First-principles data

BEEF-vdW gives GeIn₂SnSr₃ (space group Imm2) a calculated band-gap energy of 0.00 eV.
DFT-HSE06 gives BaNaSe₃Y (space group Cmcm) (on the lattice of BaYAgSe3) a calculated band-gap energy of 2.37 eV.